DFT results

[PBE0-D3(BJ)] gas-phase reaction MnCp(CO)2(NMe3) → MnCp(CO)2 + NMe3: Mn-N bond distance to the departing ligand in the reactant complex = 2.137 Å, total Wiberg-Mayer bond order to the dissociating ligand = 0.33, compliance-based force constant of the bond that breaks = 114 N/m, q_Bader(leaving ligand) in the reactant = 0.12 e, electronic dissociation energy to unrelaxed fragments = 164 kJ/mol
[PBE0-D3(BJ)] gas-phase reaction MnCp(CO)2(NH3) → MnCp(CO)2 + NH3: Mn-N bond distance to the departing ligand in the reactant complex = 2.073 Å, total Wiberg-Mayer bond order to the dissociating ligand = 0.38, compliance-based force constant of the bond that breaks = 136 N/m, q_Bader(leaving ligand) in the reactant = 0.13 e, electronic dissociation energy to unrelaxed fragments = 151 kJ/mol